DFT results

AlN(10-10) slab with 2.2 HF per nm² adsorbed on its originally bare surface, 0.93 nm² cell by RPBE//r2SCAN+rVV10 -> shift of the vacuum level from the unmodified surface, relative to the potential deep in the slab 0.80 eV
rearranged OH-terminated amorphous Al<sub>2</sub>O<sub>3</sub> after adsorption of 7.2 HF/nm², 1.11 nm² cell by rev-vdW-DF2//r2SCAN+rVV10 (remark: a rebuilt layer, which a real surface needn't reach; one patch of a glass that a learned potential made) -> shift of the vacuum level from the unmodified surface, relative to the potential deep in the slab 1.54 eV
hydroxyl-terminated monoclinic-phase HfO<sub>2</sub>(001) carrying 7.6 bridging OH groups per nm², after 5.7 OH groups per nm² were each replaced by one F, 1.05 nm² cell by RPBE//r2SCAN+rVV10 -> shift of the vacuum level from the unmodified surface, relative to the potential deep in the slab 0.86 eV
Si(111), with one Cl on each top Si atom, after replacing 7.8 Cl per nm² by F, 1.15 nm² cell by rev-vdW-DF2//r2SCAN+rVV10 (remark: r2SCAN+rVV10 missed its lab check on level shifts) -> shift of the vacuum level from the unmodified surface, relative to the potential deep in the slab 0.80 eV
initially clean, siloxane-terminated α-quartz SiO<sub>2</sub>(0001) with 2.8 O/nm² replaced by F (2 F per O), 1.44 nm² cell by r2SCAN+rVV10 (remark: a rebuilt layer, which a real surface needn't reach) -> shift of the vacuum level from the unmodified surface, relative to the potential deep in the slab 0.38 eV
HF-treated TiO<sub>2</sub> anatase (101) (bare before treatment, 0.9 HF/nm² adsorbed), 1.16 nm² cell by HSE06//r2SCAN+rVV10 -> shift of the vacuum level from the unmodified surface, relative to the potential deep in the slab 0.12 eV
β-Si<sub>3</sub>N<sub>4</sub> (10-10) facet taken from the bare state to a loading of 2.3 adsorbed HCl per nm², 1.32 nm² cell by HSE06//r2SCAN+rVV10 (remark: a rebuilt layer, which a real surface needn't reach) -> shift of the vacuum level from the unmodified surface, relative to the potential deep in the slab -0.42 eV